r2SCAN predicts that a Ga atom (bonded to 4 O; 3.74 Å from the defect) at an O vacancy (charge +2; the missing O was bonded to 2 Ga and 1 Zn; nearest metals Ga at 1.9 Å, Zn at 2.1 Å, Ga at 2.6 Å, Ga at 3.2 Å and Zn at 3.3 Å) in amorphous InGaZnO_x (In/Ga/Zn molar ratio 1/3/2) (remark: such values missed their lab check; a learned potential made the glass) has a ⁷¹Ga quadrupole coupling constant (C_Q) of 17.7 MHz and a quadrupole asymmetry parameter η of 0.33.

G₀W₀@r2SCAN + r2SCAN relaxation energies predicts that interstitial Pt in InAlP2 (P-4m2) (remark: a lower state may be missing; spin-orbit coupling matters here, and is left out; less sure for a partly filled d or f shell; not converged with the cell's size; not checked against measurements) has a (+/0) level relative to the valence band maximum of 0.59 eV.

PBEsol ΔSCF on r2SCAN geometries predicts that a pair made of Si on the Zr site and Sc on the Zr site in monoclinic ZrO2 (P21/c, monoclinic) (charge -1, atom: Sc with 7 O at 2.06 to 2.33 Å, part of the defect) (remark: such values missed their lab check, which had only other elements) has a Sc 2p XPS chemical shift vs. Sc on the Zr site (q = -1) of -0.02 eV.

LAK with a full core hole on r2SCAN geometries predicts that an O atom (neighbours Ga at 1.84 Å (which has 4 O), Ga at 1.88 Å (3 O), In at 2.07 Å (5 O); 2.97 Å from the defect) at an O vacancy (charge 0; the missing O was bonded to 1 In, 1 Ga and 1 Zn; nearest metals Ga at 1.5 Å, Zn at 1.7 Å, In at 2.3 Å, Zn at 3.0 Å and Zn at 3.2 Å) in low-density a-InGaZnO4 model with ρ = 5.24 g·cm⁻³ (remark: such values missed their lab check; a learned potential made the glass; the structure isn't a minimum in HSE06) has an O K-edge absorption onset shift relative to the same atom without the defect of -0.56 eV and an O K-edge absorption centroid shift relative to the same atom without the defect of -0.01 eV.

rev-vdW-DF2 predicts that HCOOH/Ir(100) has a d_min(O–Ir), adsorbate O to surface Ir of 2.13 Å, a max. O-C bond length (adsorbate) of 1.30 Å, a C–H bond distance in the adsorbate of 1.10 Å and an O–H bond distance in the adsorbate of 1.02 Å.

r2SCAN predicts that an O atom (bonded to 4 In at 2.11 to 2.50 Å) in amorphous InGaZnO_x (In/Ga/Zn molar ratio 4/1/1) (quenched structure 6, no defects) (remark: such values missed their lab check; a learned potential made the glass) has a ¹⁷O quadrupolar coupling constant C_Q of 1.86 MHz and a quadrupole asymmetry parameter η of 0.07.

HSE06 ΔSCF on r2SCAN+rVV10 geometries predicts that a surface O atom (bonded to Ti, and to Si of the adsorbate; accepting an H bond from O; 0.1 Å above the adsorbate-free surface's top heavy atom) beside the adsorbed product of the step O-H* + SiH2Cl2 → O-SiH2Cl* + HCl on hydroxylated anatase TiO2 (001) facet with 4.7 singly coordinated OH groups per nm² (adsorption density 0.78 nm⁻²) (remark: its lab check passed, but had no case like this; the real surface's full reconstruction is left out; the product may have lower forms) has a binding energy Eb of the oxygen 1s level with respect to the vacuum level of the surface without adsorbates (calibrated to one measured line) of 536.69 eV and an O 1s CLS relative to the substrate component of 0.94 eV.

B2GP-PLYP-D3(BJ)//ωB97X-D3(BJ) predicts that the gas-phase ion-pair formation e⁻ + BCl(NMe2) → BCl⁻ + NMe2⁺ (rearranged) + e⁻ (remark: not checked against measurements) has a 0 K thermochemical threshold energy of 9.59 eV.

r2SCAN predicts that F-43m ZnSe with [Al_Zn] = 1.4×10²¹ cm⁻³ (6.25% of Zn sites) (neutral dopants arranged periodically, fixed undoped r2SCAN cell, without spin-orbit interaction) (remark: not checked against measurements) has a number of delocalised electrons contributed per dopant of 1.

PBEsol predicts that Zn6 cluster on Cu(111) (lowest-energy geometry found, no chemical reaction with the support) (remark: the same calculation in r2SCAN+rVV10 missed its lab check; a larger cell may hold a lower, longer shape) has an energy per atom to break the cluster up completely into isolated adatoms on the surface of 0.17 eV, an energy to remove one atom from the cluster as an isolated adatom of 0.37 eV, an E_form per atom (vs. bulk metal) of 0.00 eV, an Eb = (E_slab + n E_atom − E_cluster/slab)/n of 1.58 eV, a fragmentation energy into adsorbed clusters of 4 and 2 atoms of 0.69 eV and a fragmentation energy into adsorbed clusters of 3 and 3 atoms of 0.43 eV.

DD-PBE0 on HSE06 geometries predicts that a pair made of Si on the C site and O on the C site in 4H-SiC (P63mc, hexagonal) (4H polytype, C(h) and C(k) sites, q = +1, S = 1/2, symmetry ~Cs) (remark: this charge is never the stable one) has a total spin population on the C atoms of 0.20 electrons, a total spin population on the O atoms of 0.10 electrons and a total spin population on the Si atoms of 0.70 electrons.

binary-encounter-Bethe (BEB) theory on G0W0 levels//ωB97X-D3(BJ) predicts that gaseous P(vinyl)2 (name: divinylphosphorus) (remark: not checked against measurements) has an electron kinetic energy at the ionisation cross-section peak (E_peak) of 66 eV.

r2SCAN gives an O atom (bonded to 3 Zn; 3.15 Å from the defect) at interstitial H (charge -1; as H on metal; nearest metals Zn at 1.8 Å, In at 2.0 Å, In at 2.1 Å, Zn at 2.9 Å and Zn at 2.9 Å) in amorphous indium-zinc oxide (1:2 In:Zn) (remark: such values missed their lab check; a learned potential made the glass; usually not the lowest form at this charge; includes a lasting rearrangement of the glass) a ¹⁷O quadrupolar coupling constant C_Q of 3.94 MHz and a quadrupole asymmetry parameter η of 0.34.

ωB97M-V//r2SCAN+rVV10 predicts that the reaction O-SiHMe(OEt)* + O3 → O-SiH(OEt)(OOOMe)* (oxidant's insertion; following O-H* + SiHMe(OEt)2 → O-SiHMe(OEt)* + EtOH; the grafted Si is bonded to one O of the surface) on hydroxylated α-cristobalite SiO2(101) with 4.9 single silanols per nm² (surface supercell of 1.63 nm²) (remark: not checked against measurements; a lower path may exist; one determinant describes ozone poorly) has an energy barrier measured from the adsorbed state of 1.23 eV, an ETS relative to separated reactants of 0.97 eV, a reverse barrier height Eb,rev of 4.10 eV and an overall energy barrier (largest rise from any state to a later one) of 1.23 eV.

transition-state theory with Eckart tunneling on PW6B95-D3(BJ)//ωB97X-D3(BJ) predicts that the gas-phase reaction Si(CH3)2(N(CH3)2)2 + SiCl(OSiH3)3 → SiCl(CH3)2(N(CH3)2) + Si(OSiH3)3(N(CH3)2) (second reactant: a molecular model of a chloride; surface modeled: silica) (remark: not checked against measurements; part of the path wasn't followed, so the barrier may be higher) has a log10 k at 100 °C (high-pressure limit, k in cm³ molecule⁻¹ s⁻¹) of -29.9, a log10 k at 200 °C (high-pressure limit, k in cm³ molecule⁻¹ s⁻¹) of -27.3, a log10 k at 300 °C (high-pressure limit, k in cm³ molecule⁻¹ s⁻¹) of -25.6 and a log10 k at 400 °C (high-pressure limit, k in cm³ molecule⁻¹ s⁻¹) of -24.3.

harmonic transition-state theory on RPBE//rev-vdW-DF2 predicts that the reaction SiH3N(CH3)2* → N(CH3)2* + SiH3* on Si-terminated IrSi(011) (axes b < a < c) precovered with 7.6 Si per nm² (A = 1.57 nm²) (remark: may be too fast, as any rise to the separated fragments isn't counted) has a log10 of the forward rate constant in s⁻¹ at 200 °C of 9.3, a log10 of the forward rate constant in s⁻¹ at 300 °C of 9.8, a log10 of the forward rate constant in s⁻¹ at 400 °C of 10.2 and a reactive sticking coefficient at 300 °C (log10) of -9.1.

r2SCAN+rVV10 gives the reaction O-H* + SiCl4 → O-SiCl3* + HCl (first ligand exchange) on hydroxylated β-Ga2O3(010), with 5.8 terminal OH and 5.8 bridging OH per nm² (simulation cell of area 1.37 nm²) (remark: this method missed its lab check on barriers; a higher saddle may lie on the way; other bonds change too) a reaction barrier with respect to the adsorbed initial state of 0.84 eV and an overall barrier height including desorption, max(Ej − Ei) over all states i and later states j of 0.84 eV.

PBEsol ΔSCF on r2SCAN geometries gives a pair made of the Cu interstitial and Mg on the Hf site in monoclinic HfO2 (charge -1, atom: O with 2 Hf at 2.02 to 2.11 Å, 1 Mg at 2.10 Å and 1 Cu at 2.16 Å, 2.1 Å from the defect) (remark: such values missed their lab check) an O 1s BE shift referenced to the same crystallographic site in the pristine host of -0.45 eV and an O 1s BE shift referenced to the mean over O sites in the pristine host of -0.69 eV.

PBEsol on rescaled r2SCAN geometries predicts that the H_i–P_Mo defect pair in Mo (Im-3m, cubic) (108-atom host supercell) (remark: not checked against measurements) has a binding energy (most stable structure identified, positive for attraction and negative for repulsion) of 0.060 eV.

harmonic transition-state theory on r2SCAN+rVV10//rev-vdW-DF2 gives the reaction SiCl4* → SiCl3* + Cl* on Ni-terminated δ-Ni2Si(100) (axes b < a < c) precovered with 7.6 O per nm² (1.05 nm² cell) (remark: the same calculation in rev-vdW-DF2 missed its lab check on clean surfaces' barriers; the layer has a lower arrangement that the search missed; the surface itself rearranges; counts from the reactant's rearranged layer; may include a further rebuilding of the surface; any barrier to entering the layer is left out) a log10 of the unblocked reaction probability per gas-surface encounter at 300 °C (no blocking by the layer) of -2.7.

transition-state theory on r2SCAN+rVV10 with PBEsol's prefactor predicts that an adsorbed Ta monomer at a type-B step (triangular microfacet) on Hf(0001) (remark: this method missed its lab check on barriers; the adatom is metastable, as it's lower once it enters or rearranges the surface; the slab's magnetism may be an artefact; only a scale, as the barrier is under 3 kT) has a terrace diffusion hop rate per path at 100 °C of 8.2e+10 s⁻¹, a terrace diffusion hop rate per path at 250 °C of 1.8e+11 s⁻¹ and a terrace diffusion hop rate per path at 400 °C of 2.8e+11 s⁻¹.

ωB97M-V//r2SCAN+rVV10 gives the reaction PH3(g) + CH3* → PH2* + CH4(g) (exchange with a surface group; the molecule's H atom bonds to the surface group's C atom, and the rest of the molecule stays on the surface) at a surface Ga atom at the trench's edge on otherwise clean GaAs(001)-β2(2×4) surface (As-H at a neighbouring site, 2.55 nm² periodic surface cell) (remark: not checked against measurements) an energy barrier measured from the adsorbed state of 1.59 eV, an ETS relative to separated reactants of 0.80 eV and a reverse barrier from the adsorbed products of 1.20 eV.

HSE06 on r2SCAN geometries gives an O atom (bonded to 2 Ga and 1 Zn; 3.80 Å from the defect) at an O vacancy holding two H (charge +2; as one H on metal and a hydroxyl; the missing O was bonded to 2 Ga and 1 Zn; nearest metals Ga at 1.9 Å, Ga at 1.9 Å, Ga at 3.5 Å, Zn at 3.8 Å and Ga at 3.8 Å) in amorphous gallium-zinc oxide (1:1 Ga:Zn) (remark: such values missed their lab check; a learned potential made the glass; includes a lasting rearrangement of the glass) a ¹⁷O quadrupolar coupling constant C_Q of 5.38 MHz.

LAK on r2SCAN geometries gives an O atom (bonded to 1 Ga and 3 Zn; 3.06 Å from the defect) at interstitial H (charge +1; as a hydroxyl; nearest metals Zn at 2.2 Å, Zn at 2.4 Å, Ga at 2.4 Å, In at 2.7 Å and Zn at 2.8 Å) in amorphous In-Ga-Zn oxide (In:Ga:Zn = 1:3:6) (remark: such values missed their lab check; a learned potential made the glass) a ¹⁷O quadrupolar coupling constant C_Q of 3.51 MHz.

RPBE on r2SCAN geometries gives Ir migration by the vacancy mechanism in RhAl (Pm-3m) (starting from Ir on Al's site and a vacancy of Al, whose lowest pair has Ir moved to Rh's site) (remark: the same calculation in r2SCAN missed its lab check; an upper bound) an extrinsic diffusion activation energy (fixed vacancy concentration) of 1.86 eV.

r2SCAN with HSE06 band edges gives Pt on the Al site in Ga3AlP4 (P-43m, cubic) (ordered alloy) (remark: a lower state may be missing; a charge may not be stable; such peaks were too low in GaN) a free-to-bound emission peak (radiative electron capture, initial q = 0) of 1.11 eV.

LC-ωPBE-D3(BJ)/SMD//B3LYP-D4 with no outer waters gives the aqueous conversion of [Ga(C3H4N2)2(OH)(H2O)3]²⁺ (octahedral, singlet, ligand bound by 2 ring N, protonated at ring N ×2) to [Ga(C3H4N2)2(OH)(H2O)]²⁺ (tetrahedral, singlet, ligand bound by 2 ring N, protonated at ring N ×2) (balanced by liquid water; ligand, in any protonation state: imidazole) (remark: not checked against measurements) a standard Gibbs energy difference (products − reactants) at 25 °C of -1.2 kJ/mol.

RPBE on r2SCAN geometries gives Sn in solid solution in HfB2 (P6/mmm, hexagonal) (rich limits from the elemental reference phases or the onset of spontaneous vacancy formation, neglecting secondary compound phases) (remark: not checked against measurements; may not be converged with the cell's size; this route is in doubt) a Q_int (equilibrium, Hf-rich, from the most stable site) of 9.94 eV and a Q_int (equilibrium, B-rich, from the most stable site) of 12.49 eV.

RPBE//rev-vdW-DF2 predicts that the reaction Zr(N(CH3)2)3(Cp)* → Zr(cyclo[CCHCHCHCH])(N(CH3)2)3* + H* on Si-terminated ZrSi2(021) (axes c < a < b) (remark: this method puts whole depositions too far uphill) has a reaction energy at infinite separation of the adsorbed species of -0.36 eV.

r2SCAN gives S at the coincidence boundary between W (001) and TiN (001) (substituting on the most compressed W site, one solute atom per 0.80 nm², matched at 8:9 surface cells, rotated by 45°, TiN strained by -0.2% and -0.2%) (remark: not checked against measurements; an idealized interface, with no sites tried inside the TiN) an impurity segregation energy with respect to the substitutional position in bulk W (negative = attractive) of -3.45 eV.

r2SCAN predicts that an O atom (neighbours Ga at 1.82 Å (which has 4 O), Ga at 1.94 Å (4 O), Zn at 2.02 Å (5 O); 3.71 Å from the defect) at interstitial H (charge -1; as H on metal; nearest metals Zn at 1.6 Å, Ga at 1.8 Å, Ga at 2.9 Å, Zn at 3.1 Å and Zn at 3.2 Å) in amorphous Ga-Zn oxide (Ga:Zn = 2:1) (remark: not checked against measurements; a learned potential made the glass; usually not the lowest form at this charge; without the cell's charged background, about 0.2 eV higher per unit of positive charge; with the core hole its sign may differ) has an initial-state O 1s core-level shift (CLS) from the mean O binding energy in the defect-free film of -0.57 eV and an initial-state chemical shift of the O 1s XPS binding energy from the same atom's defect-free value of -0.58 eV.

r2SCAN gives NiSi2 (Fm-3m, cubic) (CaF2-type, under pure shear stress on (001) along [110]) (remark: this method missed its lab check; in r2SCAN an instability sets in before the peak) a normalized ideal shear strength τ_max/G of 0.206.